Simulation summary

Within B3LYP-D4/C-PCM with no outer waters, aqueous-phase [Si(C6H5O)(OH)3] (tetrahedral, singlet, ligand bound by 1 phenolic O; ligand, in any protonation state: phenolate) is found to have a bond length from Si to the ligand's phenolic O of 1.641 Å and a bond length from Si to hydroxide of 1.630 Å.